First-principles data

When Ga2Au5Ba (Immm) is calculated with DFT-r2SCAN, the Ga quadrupolar coupling magnitude is 36.9 MHz and the highest nuclear quadrupole resonance frequency of gallium is 19.3 MHz.
We ran DFT-r2SCAN on Zn2Ag6Mg (C2/c) and found that its Zn quadrupolar coupling magnitude is 2.44 MHz and its highest nuclear quadrupole resonance frequency of zinc is 0.661 MHz.
When ReTl3ClF6 (P4/mbm) is calculated with DFT-r2SCAN, the Cl quadrupolar coupling magnitude is 1.89 MHz and the highest nuclear quadrupole resonance frequency of chlorine is 0.945 MHz.
We ran r²SCAN+rVV10 on IrI2Cl (C2/m) and found that its Cl quadrupolar coupling magnitude is 38.3 MHz and its highest nuclear quadrupole resonance frequency of chlorine is 19.8 MHz.